First-principles data

Co4NiPd3Si4 (I-42m, no. 121), constrained to the Pt4NiPd3Si4 lattice / r2SCAN / net magnetic moment μ: 0.47 μB per atom
Ti3Rh (Fm-3m, no. 225) / MS0 (remark: not the ground state) / net magnetic moment μ: 0.73 μB per atom
Cu2MnZrSe4 (Amm2, no. 38), constrained to the Cu2MnZrS4 lattice / HSE06 (remark: doubtful) / net magnetic moment μ: 0.00 μB per atom
YbMn2Sb2 (P-3m1, no. 164) / vdW-DF2 (remark: 4f moments left out) / net magnetic moment μ: 0.00 μB per atom
Zr4CuPd3Al4 (P2/m) / optB88-vdW (remark: doubtful: a missing or small moment may come from starting with too little spin, or none) / net magnetic moment μ: 0.00 μB per atom
TiCoNiAl (F-43m) / LDA / net magnetic moment μ: 0.00 μB per atom
Co2MnSn (Fm-3m) / HSE06 / net magnetic moment μ: 1.86 μB per atom; vs experimental value: saturation moment per atom = 1.27 μB
Sm3CoSn (Pm-3m, no. 221) / PBEsol+SOC (remark: doubtful) / net magnetic moment μ: 3.35 μB per atom